Formula & Symmetry & Method & Remark & Formation enthalpy [eV/atom] & observed \\
\hline
LaPtAsO & P4/nmm & GGA-PBEsol & - & -1.9 & - \\
Nb₃Pd₂ & I4/mmm & LDA & doubtful: it includes the strain energy of another functional's geometry & -0.3 & - \\
LuAg₅ & C2/m & GGA-PBEsol & - & -0.1 & - \\
AuSnBi & C2 & r²SCAN & - & 0.0 & - \\
MgPbZn₂Se₄ & I4̄2m & HSE & - & -0.8 & - \\
CuZn7 & R-3m & SevenNet-0 (machine-learned potential) & - & 0.0 & - \\
MnBO₃ & R3̄c & TM & - & -2.1 & - \\
Ga₃AlN₃P & Ima2 & GGA-PBEsol & - & -0.5 & - \\
TaMnGe & P6̄2m & PET-OMat-S (machine-learned potential) & - & -0.3 & - \\
Cs6H2ClF3 & Cm & GGA-PBEsol & - & -1.7 & - \\
Pd2SeS3 & P21 & MS2 & doubtful: it includes the strain energy of another functional's geometry & -0.3 & - \\
CsRbZn₂SbP & P3̄m1 & AM05 & - & -0.3 & - \\
Zr₄AuCu & I422 & GGA-PBEsol & - & -0.3 & - \\
MgHgGe₂P₄ & I4̄ & r²SCAN & - & -0.2 & - \\
La₂NiSe₄ & Fmmm & HSE & - & -1.7 & - \\
Cu₂O & Imma & N12 & doubtful: it includes the strain energy of another functional's geometry & -0.3 & Cu2O (Pn-3m): formation enthalpy = -169 kJ/mol (298 K) \\